Calculated properties

MACE-MPA-0 (machine-learned potential) run on VMn in No. 187 (remark: doubtful: it relaxed to a cell whose proportions differ from the given one's by over 8%) finished: ΔH_f = 0.1 eV atom⁻¹
GGA-PBEsol run on ordered AgGa0.5Al0.5O2 in No. 164 finished: ΔH_f = -1.7 eV atom⁻¹
optB88-vdW run on ordered Ba0.5Sr0.5ZrO3 in No. 65 (remark: doubtful: it includes the strain energy of another functional's geometry) finished: ΔH_f = -3.6 eV atom⁻¹
SevenNet-l3i5 (machine-learned potential) run on laurite (ruthenium disulphide) finished: ΔH_f = -0.5 eV atom⁻¹ [lab value: formation enthalpy -48.1 kcal/mol, or -0.695 eV/atom (298 K)]
DFT-LDA run on Ga4Sn3Ge in I-42m (remark: doubtful: it includes the strain energy of another functional's geometry) finished: ΔH_f = 0.1 eV atom⁻¹
PET-OMAD-S (machine-learned potential) run on ordered Sc2CTe0.5Se0.5 in No. 160 finished: ΔH_f = -0.5 eV atom⁻¹
GGA-PBE run on In4CoEr in No. 51 finished: ΔH_f = -0.2 eV atom⁻¹
PBE+D3 run on ordered Ga0.6Al0.4Sb in No. 44 (remark: doubtful: it includes the strain energy of another functional's geometry) finished: ΔH_f = -0.2 eV atom⁻¹
PBE+D3(BJ) run on AuAg3S2 in No. 72 (remark: doubtful: it includes the strain energy of another functional's geometry) finished: ΔH_f = 0.1 eV atom⁻¹
vdW-DF-cx run on Sn2Fe3Cr3 in No. 187 (remark: doubtful: it includes the strain energy of another functional's geometry) finished: ΔH_f = 0.2 eV atom⁻¹
PET-OMat-S (machine-learned potential) run on HfZr2N3 in P-3m1 finished: ΔH_f = -1.8 eV atom⁻¹
r²SCAN run on ordered Ga0.75Al0.25Sb in No. 156 (remark: doubtful: it includes the strain energy of another functional's geometry) finished: ΔH_f = -0.2 eV atom⁻¹